Calculated properties

[RPBE//r2SCAN+rVV10] amorphous HfOF2, reaction Hf* + 4 F* + Hacac(g) → Hf vacancy + HfF3(acac)(g) + HF(g) at a top Hf atom (originally bonded to 6 F), surface unit cell of 1.39 nm² (remark: r2SCAN+rVV10 missed its lab check on which materials etch; one site of one small amorphous model): overall reaction energy per removed atom = 0.81 eV
[ωB97M-V//r2SCAN+rVV10] bulk crystalline SnF4 (I4/mmm), etch reaction SnF4(s) + 2 NH3(g) → SnF4(NH3)2(g) (remark: only r2SCAN+rVV10 has a lab check's verdict): overall reaction energy per removed atom = -0.45 eV
[ωB97M-V//r2SCAN+rVV10] 5-coordinate surface site on α-AlF3(01-12), reaction Al* + 3 F* + 3 CF3COOH(g) → Al vacancy + Al(CF3COO)3(g) + 3 HF(g) at a top Al atom (originally bonded to 5 F), surface unit cell of 1.92 nm² (remark: r2SCAN+rVV10 missed its lab check on which materials etch): overall reaction energy per removed atom = 5.42 eV
[RPBE//r2SCAN+rVV10] fluorinated (-111) facet of m-ZrO2 carrying 18.0 F per square nanometre, reaction Zr* + 4 F* + C2H6(g) → Zr vacancy + ZrF3(C2H5)(g) + HF(g) at a top Zr atom (originally bonded to 6 F; already out on the surface, 6.4 Å from its lattice site), on a reconstructed surface, cell area 1.33 nm² (remark: r2SCAN+rVV10 missed its lab check on which materials etch; the surface has many rebuilt forms, and lower ones may exist; the surface is metastable, as it has a lower form): overall reaction energy per removed atom = 3.32 eV
[HSE06-D3(BJ)//r2SCAN+rVV10] bulk crystalline CrF3 (R-3c), etch reaction CrF3(s) + CH4(g) → CrF2(CH3)(g) + HF(g) (remark: only r2SCAN+rVV10 has a lab check's verdict): overall reaction energy per removed atom = 4.75 eV
[r2SCAN+rVV10] (100) surface of LiF, reaction Li* + F* + PEt3(g) → Li vacancy + LiF(PEt3)(g) at a top Li atom (originally bonded to 5 F), surface unit cell of 1.18 nm² (remark: not checked against measurements): overall reaction energy per removed atom = 3.39 eV
[HSE06-D3(BJ)//r2SCAN+rVV10] β-ZrF4(100) with one added ZrF4 unit, reaction Zr* + 4 F* + 4 HBr(g) → ZrBr4(g) + 4 HF(g) at the added Zr atom (originally bonded to 6 F), 1.54 nm² cell (remark: r2SCAN+rVV10 missed its lab check on which materials etch): overall reaction energy per removed atom = 2.04 eV
[r2SCAN+rVV10] hexacoordinate site on the (01-12) face of GaF3, reaction Ga* + 3 F* + 2 Ga(NMe2)3(g) → Ga vacancy + 3 GaF(NMe2)2(g) at a top Ga atom (originally bonded to 6 F), surface unit cell of 2.01 nm² (remark: this method missed its lab check on which materials etch): overall reaction energy per removed atom = 3.97 eV
[HSE06-D3(BJ)//r2SCAN+rVV10] (101) surface of ZnF2, reaction Zn* + 2 F* + Hhfac(g) → Zn vacancy + ZnF(hfac)(g) + HF(g) at a top Zn atom (originally bonded to 5 F), surface unit cell of 1.32 nm² (remark: r2SCAN+rVV10 missed its lab check on which materials etch): overall reaction energy per removed atom = 2.96 eV
[ωB97M-V//r2SCAN+rVV10] bulk crystalline CuCl (F-43m), etch reaction CuCl(s) + H2O(g) → Cu(OH)(g) + HCl(g) (remark: only r2SCAN+rVV10 has a lab check's verdict): overall reaction energy per removed atom = 3.72 eV
[RPBE//r2SCAN+rVV10] bulk InF3 (R-3c), etch reaction InF3(s) + 2 Hacnac(g) → InF(acnac)2(g) + 2 HF(g) (acnac = 4-iminopent-2-en-2-olate) (remark: only r2SCAN+rVV10 has a lab check's verdict): overall reaction energy per removed atom = 1.33 eV
[RPBE//r2SCAN+rVV10] bulk crystalline ZrF4 (C2/c), etch reaction ZrF4(s) + 4 Htfac(g) → Zr(tfac)4(g) + 4 HF(g) (tfac = trifluoroacetylacetonate) (remark: only r2SCAN+rVV10 has a lab check's verdict): overall reaction energy per removed atom = 2.12 eV